Computed values

PET-MAD-S 1.6 (machine-learned potential) gives TiCs$_{2}$ClBr$_{5}$ (I4mm) (with the lattice vectors of Cs$_{2}$HfClBr$_{5}$) an elastic constant C44 of 6.34 GPa, a Poisson's ratio (Hill average) of 0.245, a longitudinal speed of sound in a polycrystal of 2.024 km/s, a transverse speed of sound in a polycrystal of 1.177 km/s and an elastic Debye temperature of 118.2 K.
MACE-MPA-0 (machine-learned potential) predicts that Rh$_{4}$ZrMg$_{2}$Ge (P4/mmm) has an elastic constant C44 of 79.48 GPa, a Poisson's ratio (Hill average) of 0.327, a longitudinal speed of sound in a polycrystal of 5.412 km/s, a transverse speed of sound in a polycrystal of 2.743 km/s and an elastic Debye temperature of 368.4 K.
MACE-MPA-0 (machine-learned potential) gives Mg3Ru2In2 (R-3m) an elastic constant C44 of 39.11 GPa, a Poisson's ratio (Hill average) of 0.278, a longitudinal speed of sound in a polycrystal of 4.537 km/s, a transverse speed of sound in a polycrystal of 2.517 km/s and an elastic Debye temperature of 316.1 K.
PET-OMAD-S (machine-learned potential) predicts that InGa3As3Sb (P3m1) has an elastic constant C44 of 25.17 GPa, a Poisson's ratio (Hill average) of 0.275, a Vickers hardness (empirical estimate) of 4.448 GPa, a longitudinal speed of sound in a polycrystal of 4.171 km/s, a transverse speed of sound in a polycrystal of 2.325 km/s and an elastic Debye temperature of 261.7 K.
EAM (force field) predicts that CoNi3 (P4/nmm) has an elastic constant C44 of 118.0 GPa, a Poisson's ratio (Hill average) of 0.307, a longitudinal speed of sound in a polycrystal of 5.668 km/s, a transverse speed of sound in a polycrystal of 2.993 km/s and an elastic Debye temperature of 448.4 K.
rVV10 predicts that TiPt$_{4}$SSe$_{9}$ (P3m1) has an elastic constant C44 of 19.68 GPa and a Poisson's ratio (Hill average) of 0.268.
PET-OMat-S (machine-learned potential) gives Rh5TlAl4 (P4/mmm) an elastic constant C44 of 38.72 GPa, a Poisson's ratio (Hill average) of 0.332, a longitudinal speed of sound in a polycrystal of 5.128 km/s, a transverse speed of sound in a polycrystal of 2.571 km/s and an elastic Debye temperature of 352.1 K.
PET-OMAD-S (machine-learned potential) predicts that HfCu$_{2}$MgSe$_{4}$ (I$\bar{4}$) has an elastic constant C44 of 17.39 GPa, a Poisson's ratio (Hill average) of 0.397, a longitudinal speed of sound in a polycrystal of 3.744 km/s, a transverse speed of sound in a polycrystal of 1.548 km/s and an elastic Debye temperature of 182.6 K.
EAM (force field) gives TaCoNi2 (P4/mmm) an elastic constant C44 of 118.1 GPa, a Poisson's ratio (Hill average) of 0.324, a longitudinal speed of sound in a polycrystal of 5.216 km/s, a transverse speed of sound in a polycrystal of 2.663 km/s and an elastic Debye temperature of 387.8 K.
DFT-r2SCAN gives Al$_{3}$VTi$_{4}$ (I4/mmm) (with the lattice vectors of Ti$_{4}$VGa$_{3}$) an elastic constant C44 of 108.8 GPa, a Poisson's ratio (Hill average) of 0.317, a longitudinal speed of sound in a polycrystal of 7.154 km/s, a transverse speed of sound in a polycrystal of 3.700 km/s and an elastic Debye temperature of 496.5 K.
PET-OMat-S (machine-learned potential) predicts that CuTi$_{2}$Hf (P4/mmm) has an elastic constant C44 of 77.50 GPa, a Poisson's ratio (Hill average) of 0.296, a longitudinal speed of sound in a polycrystal of 4.706 km/s, a transverse speed of sound in a polycrystal of 2.532 km/s and an elastic Debye temperature of 326.5 K.
PET-OMat-S (machine-learned potential) gives Sc2OsPd (P4/mmm) (on the lattice of Sc2OsNi) an elastic constant C44 of 68.02 GPa, a Poisson's ratio (Hill average) of 0.314, a longitudinal speed of sound in a polycrystal of 5.192 km/s, a transverse speed of sound in a polycrystal of 2.705 km/s and an elastic Debye temperature of 354.9 K.
DFT-r2SCAN gives ordered Hg$_{0.25}$Cd$_{0.75}$Se$_{0.5}$Te$_{0.5}$ (P3m1) an elastic constant C44 of 11.67 GPa, a Poisson's ratio (Hill average) of 0.361, a longitudinal speed of sound in a polycrystal of 3.214 km/s, a transverse speed of sound in a polycrystal of 1.501 km/s and an elastic Debye temperature of 158.3 K.
SevenNet-0 (machine-learned potential) predicts that OsCdF$_{6}$ (R$\bar{3}$) has an elastic constant C44 of 18.76 GPa, a Poisson's ratio (Hill average) of 0.207, a longitudinal speed of sound in a polycrystal of 2.316 km/s, a transverse speed of sound in a polycrystal of 1.408 km/s and an elastic Debye temperature of 186.2 K.
PET-OMat-S (machine-learned potential) predicts that Cu$_{2}$CaAsSb (P3m1) has an elastic constant C44 of 26.06 GPa, a Poisson's ratio (Hill average) of 0.352, a longitudinal speed of sound in a polycrystal of 3.762 km/s, a transverse speed of sound in a polycrystal of 1.796 km/s and an elastic Debye temperature of 216.0 K.
PET-OMat-S (machine-learned potential) gives CaRuFeP2 (I-4m2) an elastic constant C44 of 73.55 GPa, a Poisson's ratio (Hill average) of 0.172, a longitudinal speed of sound in a polycrystal of 5.763 km/s, a transverse speed of sound in a polycrystal of 3.626 km/s and an elastic Debye temperature of 477.3 K.